| formula | functional | valence band discontinuity ΔE_v (positive if higher in the film) [eV] | conduction band discontinuity ΔE_c (positive if higher in the film) [eV] |
|---|---|---|---|
| P4̄m2 Si₃Ge(110) [diamond structure (100)]/P4₂/mnm SnO₂(100) junction | r2SCAN+rVV10 with HSE06 band edges | 3.10 | 1.07 |
| P21/m HfS3(001) on Pnna BiTaO4(010) | r2SCAN+rVV10 with HSE06 band edges | -0.789 | -3.07 |
| P4/nmm CaHCl(001)/Pm3̄m BaSnO₃(100) junction | r2SCAN+rVV10 with HSE06 band edges | -0.585 | 1.75 |
| Pm3̄m K₃OI(110)/I4̄2d CuGaS₂(110) junction | r2SCAN+rVV10 with HSE06 band edges | 1.57 | 1.74 |
| P4̄m2 AlGaAs₂(100) [zincblende (110)]/F4̄3m AlAs(110) junction | r2SCAN+rVV10 with HSE06 band edges | 0.327 | 0.0968 |
| P21/c Bi2O3(010) on P3121 BaZnO2(10-10) | r2SCAN+rVV10 with HSE06 band edges | 0.372 | -0.548 |
| P2/c ZnWO₄(010)/P6₃/mmc InSe(0001) junction | r2SCAN+rVV10 with HSE06 band edges | -2.66 | 0.564 |
| P4̄3m Cu₃TaSe₄(110)/P6₃/mmc LiO(101̄2) junction, coincidence cell 3 | r2SCAN+rVV10 with HSE06 band edges | 1.54 | -0.424 |